{"formula": "SrNi2As2", "sg": "I4/mmm", "xc": "r²SCAN", "imaginary part of the interband dielectric function at 3 eV": 5.1, "imaginary part of the interband dielectric function at 5 eV": 7.1}
{"formula": "MgPtTeO6", "sg": "P-31c", "xc": "r²SCAN", "oxygen 2p occupation number per atom": 5.0, "occupied O 2p band center relative to the valence band maximum [eV]": -3.56}
{"formula": "U2Co3Al9", "sg": "Cmcm", "xc": "r²SCAN", "U-projected spin moment magnitude from a calculation with spin-orbit coupling [μ_B]": 1.98}
{"formula": "Ca2Fe2O7", "sg": "Imma", "xc": "r²SCAN+U", "iron 3d occupation number per atom": 5.6, "barycentre of the filled part of the Fe 3d band referenced to the Fermi energy [eV]": -5.57, "oxygen 2p occupation number per atom": 5.0, "barycentre of the filled part of the O 2p band referenced to the Fermi energy [eV]": -2.41}
{"formula": "Y6IrSe3S2", "sg": "C2/m", "xc": "r²SCAN", "reflectance trough wavelength [nm]": 500, "reflectance at the dip [%]": 21}
{"formula": "Li2FeO3", "sg": "C2/m", "xc": "r²SCAN+U", "zz component of the Fe electric-field-gradient tensor in its principal axis system [×10²¹ V/m²]": 2.19, "EFG asymmetry parameter η at the Fe site": 0.38}
{"formula": "Ti6CoNi", "sg": "I4/mmm", "xc": "r²SCAN", "maximum sphere-projected spin moment [μ_B]": 1.31}
{"formula": "RbLi6NpO6", "sg": "R-3m", "xc": "r²SCAN shifted to the HSE06 gap", "real part of the refractive index at 589 nm with the electric field perpendicular to c": 1.85, "RI at 589 nm (along c)": 1.79}
{"formula": "Ca2AgZnN", "sg": "P21/m", "xc": "r²SCAN", "zz component of the Ag electric-field-gradient tensor in its principal axis system [×10²¹ V/m²]": 11.3, "EFG asymmetry parameter η at the Ag site": 0.35, "zz component of the Zn electric-field-gradient tensor in its principal axis system [×10²¹ V/m²]": -9.53, "EFG asymmetry parameter η at the Zn site": 0.15, "magnitude of e²qQ/h at the Zn site [MHz]": 28.1, "max. NQR freq. (Zn) [MHz]": 8.40}
{"formula": "ZnGa7", "sg": "Fm-3m", "xc": "r²SCAN", "σ_abs/V for a small spherical nanoparticle in water at λ = 400–700 nm [μm²/μm³]": 1.7, "σ_abs/V for a small spherical nanoparticle in water at λ = 700–1350 nm [μm²/μm³]": 0.57}
{"formula": "Cs2NaAmI6", "sg": "Fm-3m", "xc": "r²SCAN+rVV10 shifted to the HSE06 gap", "long-wavelength index of refraction": 1.89, "clamped-ion dielectric permittivity ε(∞)": 3.59, "index of refraction n for 589 nm light": 1.88, "E_onset (direct absorption, α = 1/μm) [eV]": 1.84, "calculated onset–gap separation (E_onset − E_gap) [eV]": 0.13, "E_onset (direct absorption, α = 10/μm) [eV]": 2.06}
{"formula": "BaCaAg10", "sg": "Pmmm", "xc": "r²SCAN", "average Bader volume of Ba [Å³]": 26.9, "average Bader volume of Ca [Å³]": 15.7, "average Bader volume of Ag [Å³]": 21.8}